Q: What does DFT-r2SCAN give for ordered Hf<sub>0.5</sub>Ti<sub>2.5</sub>Bi in P4/mmm, tetragonal?
A: The ΔE<sub>f</sub> is -0.12 eV/atom.

Q: What does r²SCAN+rVV10 give for Ca4GeTe2 in I-42d?
A: The ΔE<sub>f</sub> is -1.36 eV/atom.

Task: estimate the DFT-r2SCAN result for ScHf6Pt7Ge7 in R3.
Answer: ΔE<sub>f</sub> -0.84 eV/atom

Task: estimate the DFT-r2SCAN result for pyrochlore La2Hf2O7 in Fd-3m.
Answer: ΔE<sub>f</sub> -3.85 eV/atom

Task: estimate the DFT-r2SCAN result for Zr<sub>5</sub>TaC<sub>6</sub> in C2/m, monoclinic.
Answer: ΔE<sub>f</sub> -0.98 eV/atom

Q: What does DFT-r2SCAN give for Eu<sub>3</sub>GaO in Cmcm, orthorhombic?
A: The ΔE<sub>f</sub> is -1.41 eV/atom.

Task: estimate the HSE06+D3 result for Na<sub>2</sub>CdSiSe<sub>4</sub> in C2, monoclinic.
Answer: ΔE<sub>f</sub> -0.89 eV/atom

Q: What does PBE0 give for BaCaH4 in P21/m?
A: The ΔE<sub>f</sub> is -0.57 eV/atom.